| crystal | space group | case | method | remark | result |
|---|---|---|---|---|---|
| amorphous SiOCN network in which 11% of the atoms are hydrogen (simulation cell Si40O40N18C10H14) | - | reaction Si-N + NH3 → Si-NH2 + H-N of one molecule with one Si-N bond, Si–N scission at a site chosen as representative, 1.77 Å bond, target Si bound to 1 O, 2 N and 1 C, leaving-group N shared by 3 Si with its other bonds at 107° and 122° to the cleaved one | PBE0-D3(BJ) on r2SCAN+rVV10 geometries | the glass is a bond-switching model | calculated gap of the cell at Γ (before the molecule comes) 6.46 eV; calculated gap of the cell at Γ (with the molecule beside it, before it reacts) 6.37 eV; calculated gap of the cell at Γ (in the product) 5.84 eV |
| dissociation step *CCHCCHCO → *CHCCHC + *CO on the (0001) facet of Co | - | - | RPBE//rev-vdW-DF2 | not checked against measurements | reaction energy (each species adsorbed separately) -0.76 eV |
| Sigma 3 (771)/(113)[1-10] asymmetrical tilt GB in MgO with the NaCl structure | - | - | DFT (r2SCAN) | not checked against measurements | work of separation to the crystal's plain, relaxed faces 4.43 J/m²; work of cleaving the perfect crystal on the boundary's planes 6.34 J/m² |
| reaction As(NH2)3⁺(g) → As(NH2)2⁺(g) + NH2(g) | - | - | ωB97M-V//ωB97X-D3(BJ) | not checked against measurements | dissociation energy at 0 K 1.20 eV |
| a vacancy of Sn in free-standing monolayer SnS (puckered) | - | - | r2SCAN+rVV10 + SOC | one charge is never the lowest in HSE06 (negative U); an unsure charge correction; such values missed their lab check | transition level above valence band (+2/+1) -0.19 eV; transition level below conduction band (+2/+1) 1.98 eV; transition level relative to the vacuum level (+2/+1) -5.15 eV |
| bare Mo(110) versus β-Si3N4(0001) with 6.0 OH and 6.0 NH per nm² | - | initial uptake of MoCl5 after the inhibitor aniline (100 Pa; a full layer wherever it stays), precursor at 10 Pa | transition-state theory on r2SCAN+rVV10 (no better than guessing on published processes) | this method missed its lab check on sticking probabilities; first steps on ideal surfaces, not a film's selectivity; the limits are for a further step that takes 1 s or no time; the slab has a lower form; this approach missed its lab check on selectivity; uptake on hydroxylated Si3N4 may be too high | lower limit of log10 of the uptake rate on Mo(110) over that on hydroxylated Si3N4 (250 °C) 0.0; lower limit of log10 of the uptake rate on Mo(110) over that on hydroxylated Si3N4 (400 °C) 3.0; lower limit of log10 of the uptake rate on Mo(110) over that on hydroxylated Si3N4 (550 °C) 2.4; upper limit of log10 of the uptake rate on Mo(110) over that on hydroxylated Si3N4 (250 °C) 4.8; upper limit of log10 of the uptake rate on Mo(110) over that on hydroxylated Si3N4 (400 °C) 4.8; upper limit of log10 of the uptake rate on Mo(110) over that on hydroxylated Si3N4 (550 °C) 4.7 |
| quartz (silica) | P3_221 | Sb_Si center, charge +1, atom: Si with 4 O at 1.60 to 1.67 Å, 3.2 Å from the defect | r2SCAN ΔSCF | such values missed their lab check; the frozen core may make Si's shifts 10 to 20% too large | core-level Si 2p binding-energy shift (relative to the perfect crystal) 1.01 eV; initial-state part of the Si 2p shift (relative to the perfect crystal) 1.11 eV; final-state (screening) part of the Si 2p shift (relative to the perfect crystal) -0.10 eV |
| beta-silicon nitride | P6_3/m | Bi_Si center, lowest formation energy configuration for each q | DFT (r2SCAN) | the supercell may bias an open shell's anisotropy; not checked against measurements | lowest principal value of the elastic dipole (positive if it expands the crystal) (charge -2, Fermi level at the valence band top) 9.8 eV; middle principal value of the elastic dipole (positive if it expands the crystal) (charge -2, Fermi level at the valence band top) 11.9 eV; highest principal value of the elastic dipole (positive if it expands the crystal) (charge -2, Fermi level at the valence band top) 34.4 eV |
| otherwise clean Si(001) surface in its 2×1 reconstruction under +3.0% in-plane strain | - | reaction SiH2Cl* → SiH2* + Cl* (decomposition of an adsorbed fragment; the group's Cl moves to a surface Si atom that is three or more bonds from its site, and its Si atom bonds to a surface Si atom that is two bonds from its site) at the two atoms of one dimer (Si-SiH2Cl and Si-Cl), in-plane supercell area 2.51 nm² | RPBE//r2SCAN+rVV10 | r2SCAN+rVV10 missed its lab check on barriers; a bare dimer is flat rather than buckled in some state; on this stretched face a flat dimer may be lower; the path was followed in a higher electronic state | activation barrier (from an intermediate) 0.93 eV; overall barrier (largest rise from any state to a later one) 0.96 eV |
| pristine TiN(100) | - | reaction Mo(C6H6)2 → C12H11Mo* + H* (by C-H scission, on the surface's metal atoms), 10 Pa gas pressure, 1.16 nm² cell | transition-state theory on optB88-vdW//r2SCAN+rVV10 | r2SCAN+rVV10 missed its lab check on sticking probabilities | Arrhenius activation energy of the reaction from the adsorbed state (250 °C) 1.07 eV; log10 of the rate constant of the reaction from the adsorbed state in s⁻¹ (250 °C) 2.1 |
| Ag-decorated Σ13 [001](320) symmetrical tilt boundary in fcc copper | - | on Cu sites, solute coverage 1.45 atoms/nm² | PBEsol + Landauer transport | the same calculation in r2SCAN missed its lab check on pure metals' clean boundaries; may not be converged | specific resistance added to the clean boundary's 0.017 fΩ m²; specific resistance 0.133 fΩ m²; mean electron reflection probability 13.4 %; Landauer conductance per area 1.009 ×10¹⁵ S/m² |
| polar Pca2₁ ZrO2 containing Zn on 9.38% of cation sites together with compensating O-site vacancies on 4.69% of O sites | - | stress-free, one Zr29Zn3O61 SQS, monodomain, 1 = long axis, 3 = polarization direction with fluorite as the nonpolar reference | hybrid DFT (HSE06) | not checked against measurements | piezoelectric constant d33 -0.7 pm/V; piezoelectric constant d31 -1.9 pm/V; piezoelectric constant d32 -2.5 pm/V; piezoelectric constant d15 -3.3 pm/V; piezoelectric constant d24 7.9 pm/V; piezoelectric constant d33,f of a clamped film (along c) -2.26 pm/V |